First-principles data

PBEsol on HSE06 geometries gives a pair made of Mo at the In position and Al at the In position in bixbyite In₂O₃ in Ia-3, no. 206 (charge +2, spin 1/2, on the In site with 6 O at a mean 2.18 Å and the In site with 6 O at a mean 2.19 Å, about C1 symmetry, nucleus: Mo with 6 O at 1.81 to 2.24 Å, part of the defect and with the most spin) (remark: not checked against measurements) a ⁹⁵Mo quadrupolar coupling constant C_Q of -2.28 MHz.